Calculated properties

DFT-r2SCAN run on Ti2CoNi (space group I4/mmm) (remark: without LO-TO splitting) finished: ω_max(Γ) = 302 cm⁻¹
DFT-HSE06 run on scheelite hafnium germanate finished: computed minimum direct energy gap = 6.326 eV, median of the optical transition energies = 11.58 eV